First-principles data

Calculations on cubic PtAsP (space group P213, cubic) with the RPA on a reaction (on r²SCAN's orbitals) yield a RPA energy release (−ΔE) for the O2 uptake reaction of 5.00 eV per molecule.